Crystal	Symmetry	System	expt.	Functional	Remark	Result
SrPbF4	R-3m	(11-20) surface, 6.2 Å film	-	PBE	-	EA 1.23 eV
Li2Na5AgO4	C2/m, monoclinic	-	-	MACE-MPA-0 (machine-learned potential)	-	bulk modulus K 40 GPa
Ga3Al5As4Sb4	P3m1, trigonal	neutral antisite arsenic on the aluminum sublattice (site 2 of 5), 48-atom supercell	-	PBE	-	calculated ε(lowest unoccupied) − ε(highest occupied) 0.000 eV
In2PAs	R3m, rhombohedral	neutral vacant phosphorus site (site 2 of 2), 32-atom supercell	-	PBE	-	calculated ε(lowest unoccupied) − ε(highest occupied) 0.000 eV
PtAu5	C2/m	-	-	PBE	-	calculated bandgap 0.00 eV
TlSbPBr	R3m, rhombohedral	-	-	PBE	doubtful: it includes the strain energy of another functional's geometry	enthalpy of formation -0.28 eV/atom
CaCu5-type SrPt5	-	-	-	PBE	-	calculated bandgap 0.00 eV
WMoSe2Te2	P-6m2, hexagonal	neutral vacant tungsten site, 24-atom supercell	-	PBE0	doubtful: the moment doesn't fit the electron count, so bands are partly filled on this k-mesh	calculated ε(lowest unoccupied) − ε(highest occupied) 0.000 eV; M_tot per cell 1.501 μ_B; largest on-site spin moment 0.201 μ_B
PdNiB	Pmn21, orthorhombic	(100) surface plane, film 6.1 angstroms in thickness	-	PBE	-	surface energy γ 2.00 J/m2
antimony sulfoiodide	Pnma, orthorhombic	selenium atom occupying an iodine lattice site, 1-in-8 replacement	-	LDA	doubtful	M_tot per cell 0.453 μ_B; largest on-site spin moment 0.218 μ_B
fluorite-type PtAl2	Fm-3m	(111) surface, 13.6 Å film	bulk PtAl2 (Fm-3m): band gap 0 eV (a metal, no gap)	r2SCAN	-	calculated bandgap 0.00 eV
Al4Se3S	P3m1, trigonal	-	-	PBE+D3(BJ)	-	calculated maximum bandgap in the neighbourhood of the Fermi energy 1.237 eV; calculated ε(lowest unoccupied) − ε(highest occupied) 1.237 eV